CsFe2SbP [Cmcm] | DFT-PBEsol | density of states within about 0.4 eV of the Fermi energy: 0.849 states/eV per atom | spin polarization near EF: -53.66 % | maximum local spin moment: 0.729 μ_B
Ti2AgAl3 [R-3m], neutral He interstitial, supercell size: 24 atoms | DFT-r2SCAN | density of states within about 0.4 eV of the Fermi energy: 0.534 states/eV per atom | spin polarization near EF: -28.46 %
Sr4PdZn3 [Pmm2], neutral Zn-site vacancy (site 1 of 3), supercell size: 32 atoms | vdW-DF-C09 | density of states within about 0.4 eV of the Fermi energy: 0.648 states/eV per atom
MgInBi [Pnma], neutral In-on-Bi antisite, supercell size: 24 atoms | optB88-vdW | density of states within about 0.4 eV of the Fermi energy: 0.346 states/eV per atom
HfAg7Au [Imm2] | DFT-PBEsol | density of states within about 0.4 eV of the Fermi energy: 0.525 states/eV per atom | enthalpy of mixing ΔH_mix from the I4/mmm end members HfAu8 and HfAg8: -9.241 meV atom⁻¹
NbWCl8 [C2] | r2SCAN+D3(BJ) | density of states within about 0.4 eV of the Fermi energy: 0.378 states/eV per atom | enthalpy of mixing ΔH_mix from the C2/m end members WCl4 and NbCl4: 17.91 meV atom⁻¹
BaOsFeO6 [P312], neutral F interstitial, 27-atom cell | r2SCAN+rVV10 (remark: doubtful: the cells may be in different spin or electronic states, so their differences needn't come from the stated change) | density of states within about 0.4 eV of the Fermi energy: 0.279 states/eV per atom | spin polarization near EF: -8.84 % | net spin magnetisation per cell: 6.805 μ_B
Pt2AgSn4 [R-3m], neutral Pt-on-Sn antisite (6-fold site), supercell size: 28 atoms | DFT-HSE06 | density of states within about 0.4 eV of the Fermi energy: 0.299 states/eV per atom